First-principles data

r²SCAN predicts that Sr,W co-doped antipolar orthorhombic Pbca ZrO2 with 3.12% Sr and 3.12% W on the cation sites (σ = 0, single SQS configuration, Zr30SrWO64) (remark: not checked against measurements) has an energy above the polar orthorhombic phase (Pca2_1) of -10.7 meV per formula unit. ωB97X-D3(BJ) gives the gas-phase oxidative addition Rh(EtCp) + H2S → RhH(EtCp)(SH) an entropy of reaction at 298 K and 1 bar of -171.6 J/(mol K) and a ΔZPE_rxn of 11.3 kJ mol⁻¹. HISS gives V_O-Ca_Ga in β-gallium(III) oxide (mean bond lengths 1.91 Å to the 3 Ga neighbours of the O site and 2.00 Å to the 6 O neighbours of the Ga site, net magnetization 0 μB at charge +1 and 1 μB at charge 0) (remark: one charge is never the lowest (negative U); one vibration describes it poorly; from an extrapolated curve; such values missed their lab check) a Huang–Rhys S of the final charge state 0 after a vertical transition at the geometry of charge state +1 of 95. rev-vdW-DF2//r2SCAN+rVV10 gives the etch step (*Ge)(*GeH)2Ge• + Br2(g) → (*Ge)(*GeH)2GeBr + Br(g) (the dangling bond taking Br from Br2) on Ge(110), with one H on each top Ge atom (1.36 nm² cell) (remark: r2SCAN+rVV10 missed its lab check on barriers; no saddle was found; semilocal DFT tends to lower or remove radicals' barriers; the barrier from the intact adsorbed state is unknown) a largest forward energy span between any two states of the reaction profile, including desorption of 0.92 eV. r2SCAN on HSE06 geometries gives Zr_Si-C_O in alpha-quartz silicon dioxide (P3221, No. 154) (charge +1, spin 1/2, about C1 symmetry, nucleus: O with 2 Si at 1.60 to 1.61 Å, 3.12 Å from the atom with the most spin) (remark: a lower, rearranged state exists) a quadrupolar coupling constant χ of oxygen-17 of -5.08 MHz and a N↑ − N↓ in the atom's Voronoi cell of 0.010 electrons. GGA-PBEsol gives the band of the bend of SiH bonded to Ge and two Si (2 modes per cell) at the reacting site after the step SiH2Cl2(g) → SiHCl2* + H* (at the two atoms of one dimer (bare Si and bare Ge)) on bare silicon (001) surface with a 2×1 reconstruction (2.4 nm² per periodic cell) (remark: not checked against measurements; the product may have lower forms) an infrared intensity I⊥ (per cell, field perpendicular to the surface plane) of 0.3 km/mol. ωB97M-V/SMD//B3LYP-D4 gives the aqueous TaO(OH)2-OTaO(OH)2 + HF2⁻ reaction (Ta–O cleavage, Ta2O5 cluster model) (1 M etchant, 3 extra explicit solvent waters, competing path to the lowest found, bond from metal to incoming group forms first) (remark: this method missed its lab check; the metal has fewer neighbors than in many solids, so may react far more easily than its film; the metal may hold too few waters; ωB97M-V's barriers on metals are below measured ones; forms with a further bridge, which can be much lower, were left out) a free energy of activation ΔG_act (25 °C, max. rise from reactants or any prior minimum) of 68.8 kJ mol⁻¹. PBEsol ΔSCF on r2SCAN+rVV10 geometries predicts that a surface O atom (bonded to 3 Zn; 2.7 Å below the adsorbate-free surface's top heavy atom) beside intact adsorbed SiMe3(NMe2) on fluorinated wurtzite ZnO(10-10), with 11.9 F per nm² (coverage 0.75 per nm²) (remark: its lab check passed, but had no case like this; the surface is metastable, as it has a lower form; a bond of the surface opens) has a binding energy Eb of the oxygen 1s level with respect to the vacuum level of the surface without adsorbates (calibrated to one measured line) of 536.58 eV and an O 1s binding energy shift relative to the substrate peak of -0.61 eV. rev-vdW-DF2 gives a bilayer of PtSSe (Se-Pt-S from the bottom) on H-MoTe2 sliding from AbA BcA to AbA CaB stacking (registry given bottom first, anions in caps, strained to a shared lattice constant a) (remark: not checked against measurements; sensitive to the choice of valence shells) an interlayer binding energy (in AbA BcA stacking) of 21.23 meV/Å², a sliding barrier (out of AbA BcA stacking) of 23.68 meV per unit cell, a sliding barrier per area (out of AbA BcA stacking) of 2.142 meV/Å², a barrier height ΔE for sliding out of the AbA CaB registry of 20.68 meV per unit cell and a peak interlayer shear stress (out of AbA BcA stacking) of 528 MPa. PBEsol on r2SCAN geometries gives Li diffusion via vacancies in Ta (tantalum metal) (Im-3m, No. 229) (substituting for Ta, as a complex with a vacant Ta site) (remark: the same calculation in r2SCAN missed its lab check on differences between solutes) an activation energy for diffusion including vacancy formation, thermal equilibrium vacancies of 3.85 eV and an Ea for diffusion at constant cv of 0.58 eV. HSE06 ΔSCF on r2SCAN geometries predicts that a hydroxyl's O at interstitial H (charge +1) in amorphous Ga-Zn oxide (Ga:Zn = 1:5) (remark: a learned potential made the glass; without the cell's charged background, about 0.2 eV higher per unit of positive charge; some sites include a lasting rearrangement of the glass) has a ΔEB(O 1s) relative to the O average in the defect-free film (mean of 28 sites) of 1.51 eV, a XPS binding-energy shift of O 1s from the oxygen average in the defect-free film (lowest value among 28 sites) of 0.50 eV, an O 1s BE shift vs. the defect-free film's O mean (highest of 28 sites) of 2.33 eV, an average O 1s binding energy of the 5 sites bonded to 1 Ga and 2 Zn minus the average for O in the defect-free film of 2.06 eV and an average O 1s chemical shift for oxygen bonded to 3 Zn (19 sites, relative to the mean oxygen binding energy in the defect-free film) of 1.44 eV. ωB97X-D3(BJ) predicts that the exchange reaction WOF4(g) + SiCl4(g) → WOClF3(g) + SiCl3F(g) has a ΔS‡ for the singlet path at 298 K and a pressure of 1 bar, referenced to separated reactants of -169.5 J/(mol K) and a zero-point energy contribution to the TS enthalpy on the singlet path relative to isolated reactants of 1.9 kJ mol⁻¹. PBEsol ΔSCF on r2SCAN+rVV10 geometries predicts that an N atom (bonded to 2 C and Hf, and to Ta of the surface; N-C 1.47 to 1.48 Å, N-Hf 2.13 Å, N-surface Ta 2.37 Å) of intact adsorbed Hf(NEtMe)4 on clean c-TaN(100) with a distorted structure (surface coverage 0.65 nm⁻²) (remark: not checked against measurements; the thin slab distorts; the surface is metastable, as it has a lower form; the slab is probably too thin, so it may be 0.4 eV off; the hole is probably overscreened in this small cell) has a core-level N 1s binding-energy shift (relative to N bonded to 2 C and Hf in gaseous Hf(NEtMe)4, after adding the adsorbate-free surface's work function) of 0.34 eV. DD-PBE0 on HSE06 geometries gives Ti_Hf-In_Hf in baddeleyite-type hafnia (charge 0, spin 1/2, about C1 symmetry, nucleus: O with 1 Ti at 1.89 Å and 2 Hf at 2.15 to 2.19 Å, 2.59 Å from the atom with the most spin) (remark: a lower, rearranged state exists) an isotropic part of the ¹⁷O hyperfine tensor of -14.4 MHz, an A_dip(¹⁷O) (A∥ = A_iso + 2A_dip) of -13.6 MHz, a quadrupolar coupling constant χ of oxygen-17 of -2.03 MHz and a N↑ − N↓ in the atom's Voronoi cell of 0.081 electrons. r²SCAN predicts that Na substituting for Ga at an a-type threading edge dislocation (TED) in GaN (gallium(III) nitride) (P63mc, No. 186) (Burgers vector 1/3⟨11-20⟩, line along [0001], glide plane (1-100), core structure: 5/7 ring, one defect per 10.4 Å of line) (remark: this method missed its lab check in Si) has a segregation energy to the dislocation with EF at VBM + 1.14 eV, sign chosen so that positive means attraction of 2.38 eV and a segregation energy to the dislocation with EF at VBM + 1.99 eV, sign chosen so that positive means attraction of 1.80 eV. HSE06 on r2SCAN geometries gives an O atom (bonded to 1 In and 2 Zn; 2.83 Å from the defect) at an O vacancy holding one H (charge +1; as H on metal; the missing O was bonded to 2 Ga and 1 Zn; nearest metals Ga at 1.7 Å, Zn at 2.1 Å, Ga at 2.4 Å, Zn at 3.5 Å and Zn at 3.6 Å) in a-In–Ga–Zn–O with cation ratio In:Ga:Zn = 1:1:2 (remark: such values missed their lab check; a learned potential made the glass) a ¹⁷O C_Q of 3.69 MHz. r²SCAN predicts that an O atom (bonded to 2 In and 2 Zn; 3.06 Å from the defect) at interstitial H (charge -1; as a hydroxyl; nearest metals Zn at 2.2 Å, Zn at 2.4 Å, Zn at 2.5 Å, Zn at 2.5 Å and Zn at 2.6 Å) in amorphous InZnO_x (In/Zn = 1/2) (remark: not checked against measurements; a learned potential made the glass; it may ionize in a larger cell; metals trap two of the electrons, and in HSE06 such forms are almost never as stable as charge +1; includes a lasting rearrangement of the glass; without the cell's charged background, about 0.2 eV higher per unit of positive charge; with the core hole its sign may differ) has an O 1s BE shift (initial state only) vs. mean O BE of the defect-free film of 0.52 eV and an initial-state O 1s core-level binding energy shift relative to the same atom in the defect-free structure of -0.07 eV. r2SCAN+rVV10 predicts that the reaction Si-N + HCl → Si-Cl + H-N of one molecule with one Si-N bond in glassy Si4O5N2 (one representative bond, length 1.73 Å, reacting Si center with 2 O and 2 N neighbors, departing N with 3 Si at 123° and 125° relative to the bond) (remark: this method missed its lab check on reaction energies; a learned potential made the glass; the attacked bond doesn't fully break) has a ΔG of reaction at 25 °C, 1 bar per gas of 0.92 eV, a ΔG of reaction at 400 °C, 1 bar per gas of 1.52 eV and a ΔG of reaction at 900 °C, 1 bar per gas of 2.31 eV. LAK on r2SCAN geometries gives a Zn atom (bonded to 4 O; 3.21 Å from the defect) at an O vacancy holding one H (charge -1; as H on metal; the missing O was bonded to 2 In and 1 Zn; nearest metals Zn at 1.9 Å, In at 2.1 Å, In at 2.2 Å, Zn at 2.6 Å and Zn at 2.9 Å) in amorphous InZnO_x (In/Zn = 1/3) (remark: such values missed their lab check; a learned potential made the glass; it may ionize in a larger cell; metals trap two of the electrons, and in HSE06 such forms are almost never as stable as charge +1) a ⁶⁷Zn quadrupole coupling constant (C_Q) of -14.5 MHz. optB86b-vdW gives antiparallel bilayer CdI2-type ZnBr2 on GaSe, AbbA AcB stacking (registry given bottom first, anions in caps, strained to a shared lattice constant a) (remark: not checked against measurements) an electrostatic potential difference (vacuum above minus vacuum below) of 35.8 mV. r2SCAN+rVV10 predicts that the reaction B-O + HCl → B-Cl + H-O of one molecule with one B-O bond in borosilicate glass with an atomic ratio B:Si = 4:15 (modeled as Si30B8O72) (at a representative 1.36 Å B–O bond, attacked B coordinated by 3 O, leaving O by 1 B and 1 Si, B–O–Si angle 149°) (remark: this method missed its lab check on reaction energies; the glass is a bond-switching model; the attacked bond doesn't fully break) has a ΔG of reaction at 25 °C, 1 bar per gas of 1.01 eV, a ΔG of reaction at 400 °C, 1 bar per gas of 1.56 eV and a ΔG of reaction at 900 °C, 1 bar per gas of 2.27 eV. harmonic transition-state theory on rev-vdW-DF2 gives the reaction AlH3(N(CH3)3)* → AlH2(N(CH3)3)* + H* on Al-terminated D023-ZrAl3(110) (remark: this method missed its lab check on barriers; only an estimate, as no saddle converged) a log10(kf/s⁻¹) at 200 °C of 12.0, a log10(kf/s⁻¹) at 300 °C of 12.1, a log10(kf/s⁻¹) at 400 °C of 12.2, a log10 kb (s⁻¹ per site, unit coverages) at 300 °C of 11.1 and a log₁₀ of the surface reaction probability per collision from the gas phase at 300 °C of 0.0. LDA on r2SCAN+rVV10 geometries predicts that a free-standing (101) film of 6 cation layers cut from tetragonal (P42/nmc) HfO2 (indexed on a 3.6 × 3.6 × 5.2 Å cell, with 2 H2O taken up on each face, doped with 2 La for Hf and 1 O vacancy per 45 Å² cell, dopants in the second cation layer at the face with the lower vacuum level before doping) (remark: the same calculation in r2SCAN+rVV10 missed its lab check; the doped film is only metastable with the dopants in the middle) has an E_seg(La) relative to mid-slab sites (negative if the segregated site is preferred) of 0.160 eV per La. optB88-vdW//rev-vdW-DF2 predicts that H2 adsorbed on the Rh(100) surface (remark: the same calculation in rev-vdW-DF2 missed its lab check on binding energies; some starts fell apart, so it may be short-lived) has a harmonic Gibbs free energy of adsorption at 10 Pa and 200 °C of 0.60 eV, a harmonic Gibbs free energy of adsorption at 10 Pa and 300 °C of 0.73 eV and a harmonic Gibbs free energy of adsorption at 10 Pa and 400 °C of 0.85 eV. PBEsol ΔSCF on r2SCAN+rVV10 geometries gives a surface Cu atom (bonded to 8 Cu, and to N of the adsorbate; 0.2 Å above the adsorbate-free surface's top heavy atom; one of 3 alike) beside the adsorbed product of the step N2H4 → NHNH2* + H* (N2H4 dissociates at a bond to H) on bare Cu(100) (coverage 0.99 per nm²) (remark: the product may have lower forms) a binding energy of the Cu 2p3/2 photoemission line (zero at the Fermi level, calibrated using one measured line) of 932.53 eV and a Cu 2p3/2 binding energy shift relative to the substrate peak of -0.28 eV. r2SCAN on r2SCAN+rVV10 geometries gives the reaction Zn-O + H2 → Zn-H + H-O of one molecule with one Zn-O bond in glassy ZnSnO3 (attack at Zn in 5-fold O coordination, breaking a typical 2.06 Å bond to O, which has 2 Sn and 2 Zn nearest neighbors and bond angles of 104°, 109° and 110° with that bond) (remark: the same calculation in r2SCAN+rVV10 missed its lab check on reaction energies; a learned potential made the glass; the search is unsure in glasses with a metal; reducing the cations instead may be far more favourable; the attacked bond doesn't fully break) a ΔE_rxn (vs. free molecule + empty glass, negative = favourable) of 1.47 eV. r²SCAN predicts that interstitial S (S_i) diffusion in Mo2C (dimolybdenum carbide) (Pbcn, No. 60) (S on the C site with that atom kicked out in the ground state, at the highest saddle point for 3D diffusion, where S has 6 Mo and 1 C neighbors and host C is off-lattice) (remark: rough, from a coarse k-mesh) has a defect relaxation volume of 17.3 Å^3. DFT-LDA gives polar orthorhombic (Pca21) ZrO2 with Eu on 12.5% of the cation sites and compensating vacancies on 3.12% of the O sites (stress-free, one quasi-random Zr28Eu4O62 cell, single domain, axis 1 the long one and 3 along the polarization as counted from fluorite) (remark: not checked against measurements; a more distorted form of the stress-free polar phase is lower) an elastic tensor component C11 of 273 GPa, an elastic tensor component C22 of 374 GPa, an elastic tensor component C33 of 389 GPa, an elastic tensor component C23 of 147 GPa, an elastic tensor component C13 of 128 GPa and an elastic tensor component C12 of 148 GPa. r2SCAN+rVV10//rev-vdW-DF2 gives RuF5/RuAl(100) (Al termination, CH3CH(CH2)CH3 precoverage 2.8 nm⁻²) (slab cell with a surface area of 1.07 nm²) (remark: the same calculation in rev-vdW-DF2 missed its lab check on clean surfaces; it may split as it lands) a binding energy to the surface (negative if bound) of -8.92 eV and a coverage-induced change in adsorption energy from the clean surface (positive if weaker) of 0.29 eV. r2SCAN+rVV10 predicts that a substrate-free Hf0.5Zr0.5O2 film with a thickness of 8 cation layers, cut parallel to the (101) plane of the polar Pca21 crystal ([001] polar axis, Hf and Zr on alternating atomic planes, adsorption of 1 H2O per face plus transfer of 1 H⁺ from the positive to the negative face in each 37 Å² cell) (remark: not checked against measurements; the bare film is only metastable) has a reaction energy per cell of the bare film taking up H2O (negative when exothermic) of -5.296 eV. binary-encounter-Bethe (BEB) theory on G0W0 levels//ωB97X-D3(BJ) gives gaseous AlH3(thf) (name: trihydrido(tetrahydrofuran)aluminium) (remark: not checked against measurements) a total electron ionization cross section at 100 eV of 15.8 Å², a total electron ionization cross section at 200 eV of 12.4 Å², a total electron ionization cross section at 500 eV of 7.20 Å² and a total electron ionization cross section at 1000 eV of 4.35 Å². HSE06 on r2SCAN geometries predicts that Re-doped ZnO (P63mc, 2.78% of Zn sites substituted, 1.2×10²¹ cm⁻³) (periodic neutral doping, host r2SCAN lattice, site symmetry 1, without spin-orbit coupling) (remark: not checked against measurements; another form is close in energy, and other methods may prefer it) has a ratio of doped to pristine conduction band velocity where EF would lie with one electron per dopant, corrected for the array's zone folding of 0.85, a Bloch character of the unfolded conduction band at the filling level for one electron per dopant atom of 81 %, a contribution of rhenium orbitals to the conduction band at the hypothetical Fermi surface for one electron per dopant of 9.4 % and a CB weight on replaced host atom (undoped, at EF for n = N_dopant) of 1.3 %.